r2SCAN predicts that the As_O defect in tetragonal BaTiO3 (P4mm) (on the 1b site with 2 Ti neighbours at a mean 2.05 Å) (remark: the perfect host is probably unstable at 0 K; the spin is unsure) has a number of unpaired electrons (q = +5) of 0.0, a number of unpaired electrons (q = +3) of 0.0, a number of unpaired electrons (q = 0) of 1, a number of unpaired electrons (q = -1) of 0.0 and a local magnetic moment on the As atom in charge state 0, within its PAW sphere of 0.38 μ_B. r2SCAN gives the Nb_C defect in diamond (C) (remark: the spin is unsure) a number of unpaired electrons (q = +1) of 0.0, a number of unpaired electrons (q = 0) of 1, a number of unpaired electrons (q = -1) of 2, a local magnetic moment on the Nb atom in charge state 0, within its PAW sphere of 0.71 μ_B and a local magnetic moment on the Nb atom in charge state -1, within its PAW sphere of 1.33 μ_B. r2SCAN predicts that the Ge_As defect in CuAu-I GaAlAs2 (an ordered alloy) has a number of unpaired electrons (q = 0) of 1, a number of unpaired electrons (q = -1) of 0.0 and a local magnetic moment on the Ge atom in charge state 0, within its PAW sphere of 0.09 μ_B. r2SCAN gives the Ag_i defect in rutile TiO2 (remark: the spin is unsure; a lower state may be missing; the guest may have taken a host atom's site) a number of unpaired electrons (q = +2) of 1, a number of unpaired electrons (q = +1) of 0.0 and a local magnetic moment on the Ag atom in charge state +2, within its PAW sphere of 0.45 μ_B.